We ran TM on gallium substituting for boron in orthorhombic ruthenium diboride (25% Ga doping) and found that its average DOS within approximately ±0.4 eV of the Fermi level is 0.298 states/eV per atom.